DFT results

formula	symmetry	system	functional	remark	result
hexagonal Ti3SiGe2	No. 194	Ta atom occupying a Ti lattice site (next to 6 Ge), 1 of 18 replaced	DFT-PBEsol	-	density of states within about 0.4 eV of the Fermi level 0.432 states/eV per atom
rhombohedral Fe3Ge2	No. 166	-	MACE-MPA-0 (machine-learned potential)	-	energy of formation -0.10 eV/atom
orthorhombic ScCoSn4	No. 69	-	DFT-PBEsol	-	density of states within about 0.4 eV of the Fermi level 0.537 states/eV per atom
MoN	P63/mmc	Pb substituting for Mo (site 2 of 2), 1 in 16	DFT-PBEsol	-	lattice constant a 2.860 Å; lattice constant c 11.42 Å; mean distance from the doped site to its 6 nearest neighbours 2.364 Å; change in volume per atom 3.332 %
hexagonal WMo3Se8	No. 187	Sc atom occupying a W lattice site, 1 of 4 replaced	r2SCAN+D3(BJ)-ATM	doubtful: the cell isn't fully relaxed	substitution energy -0.45 eV
Sn5Ge7	P2	neutral Sn vacancy (site 4 of 4), 24-atom cell	DFT-r2SCAN	-	mean outward shift of the defect site's first shell of neighbours -0.211 Å; largest shift of a host atom 0.270 Å
hexagonal Hf2RuAl3	No. 194	-	DFT-HSE06	-	density of states within about 0.4 eV of the Fermi level 0.499 states/eV per atom
MgIrZn2O6	R3	neutral Li interstitial, 40-atom cell	DFT-HSE06	-	density of states within about 0.4 eV of the Fermi level 0.338 states/eV per atom
Sr2Cu4AlGe3	C222	Ni substituting for Cu (site 3 of 3), 1 in 12	DFT-HSE06	-	substitution energy -0.44 eV
Ti2TaNbAl12	P4/mmm	Hg substituting for Al (next to 8 Al and 4 Nb), 8.33% Hg	DFT-r2SCAN	-	density of states within about 0.4 eV of the Fermi level 0.399 states/eV per atom
rhombohedral KN3	No. 166	-	PET-OMat-S (machine-learned potential)	-	elastic constant C44 2.89 GPa; Poisson's ratio (Hill average) 0.365; longitudinal speed of sound in a polycrystal 3.813 km/s; transverse speed of sound in a polycrystal 1.760 km/s; elastic Debye temperature 213.0 K
In4GeS3	Pmmn	Sn substituting for Ge, 1 in 4	DFT-PBEsol	-	density of states within about 0.4 eV of the Fermi level 0.231 states/eV per atom
tetragonal AuAgIn4	No. 123	Pt atom occupying an Ag lattice site, 1 of 4 replaced	MS1	-	density of states within about 0.4 eV of the Fermi level 0.330 states/eV per atom
rhombohedral Cs4KH5	No. 166	-	GAM	-	computed band gap 2.36 eV
trigonal BaScIrO6	No. 149	(11-20) surface, slab thickness = 5.3 Å	DFT-PBEsol	-	net moment 0.00 μB/atom
orthorhombic LaTa3O9	No. 62	neutral Ta on the La site, 52-atom supercell, referenced to the pure elements	MS0	doubtful: it includes the strain energy of another functional's geometry	defect formation energy 7.01 eV